A (11-20) slab of AuInSn (space group #166) (4.7 Å thick layer) was studied in PBE (remark: doubtful: it includes the strain energy of another functional's geometry), where its E_surf equals 0.50 J m⁻².
Ga₆As₂PSb₃ (space group #157) was studied in r2SCAN, where its mixing energy relative to Ga₂AsSb and Ga₂PSb in the P3m1 structure equals -1.362 meV atom⁻¹.
Within PBEsol, MgInAlO4 (space group R3m) is found to have a lowest optical phonon frequency at Γ (imaginary shown as negative) of 117.5 1/cm, a ⟨ε∞⟩ of 3.642, a polarization-averaged long-wavelength refractive index of 1.908 and a Δn (ne − no) of -0.092.
Neutral antisite Co on the Ir sublattice in IrCo (space group #166) (-1.5% equibiaxial strain in (0001) ∥ cubic {111}, supercell size: 32 atoms) was studied in PBE (remark: not the ground state), where its average DOS within approximately ±0.4 eV of the Fermi level equals 1.389 states/eV per atom, its spin polarization around the Fermi energy equals -17.20 %, its cell spin magnetic moment equals 28.49 μB and its maximum local spin moment equals 1.601 μB.
Ge9Si5 (space group Cm) was studied in HSE06@PBE, where its calculated largest energy gap near the Fermi level equals 1.003 eV and its calculated gap between the highest occupied and lowest unoccupied levels equals 1.003 eV.
A sheet of CdCl2 (space group R-3m) (1 layer) was studied in r²SCAN+D3(BJ), where its cleaving energy equals 0.19 J m⁻².
A (001) slab of Mo₃Ge₂Si₄ (space group #12) (12.4 Å thick layer) was studied in PBE, where its average DOS within approximately ±0.2 eV of the Fermi level equals 0.473 states/eV per atom.
A (110) slab of Zn₃SO₂ (space group #36) (10.2 Å thick layer) was studied in HSE06@PBE, where its calculated smallest direct gap equals 3.199 eV.
A (11-20) slab of Al₃P₂As (space group #156) (3.9 Å thick layer) was studied in LDA, where its EA equals 3.94 eV.
W7Mo (space group P-4m2) was studied in PBE+SOC, where its average DOS within approximately ±0.4 eV of the Fermi level equals 0.435 states/eV per atom.
Within PBEsol, a (100) slab of GeSc₂Te₄ (space group #119) (14.6 Å thick layer) is found to have an EA of 4.37 eV.
A (100) slab of LaTiSi₂ (space group #31) (9.3 Å thick layer) was studied in PBEsol, where its work function equals 3.24 eV.
YSc₂AlN₄ (space group #47) was studied in r2SCAN, where its me* equals 0.28 mₑ.
A Bi atom occupying a Te lattice site (next to 2 Pt and 1 Zr) in a sheet of ZrPtSe₂Te₂ (with 25% bismuth) was studied in PBE (remark: doubtful), where its work function equals 4.93 eV.
Within PET-MAD-S 1.6 (machine-learned potential), HfMoN₂ (space group #187) is found to have a heat of formation of -1.05 eV per atom.
Within LDA, a Ta atom occupying a Ti lattice site (site 3 of 3) in Ti₃VAl₂C₂ (space group #156) (on 1 of 12 sublattice sites) is found to have an average DOS within approximately ±0.4 eV of the Fermi level of 0.462 states/eV per atom.